Computed values

ordered MgS0.5Se0.5 in P3m1, +2% uniaxial strain along [0001] by GGA-PBEsol -> volume 24 Å³ per atom
Ge2Si in C2/m, +1% biaxial strain in the (001) plane by Tersoff (force field) -> energy relative to the unstrained cell 2.275 meV/atom, mean in-plane stress, positive in tension 1.655 GPa